First-principles data

- wurtzite cadmium sulphide, starting from the wurtzite structure: r2SCAN density 4.709 g/cm³, mean distance to the nearest neighbour 2.547 Å, lattice constant a 4.168 Å, lattice constant c 6.774 Å, shortest distance from Cd to another atom 2.547 Å [experimental value: density = 4.82 g/cm³ (hexagonal, 298 K), a = 4.136, c = 6.713 Å (hexagonal)]
- Hg8S4Te3Se (P3m1): PBE density 7.318 g/cm³, mean distance to the nearest neighbour 2.656 Å, lattice constant a 8.883 Å, lattice constant c 7.288 Å, mean distance from the Hg site to its 4 nearest neighbours 2.728 Å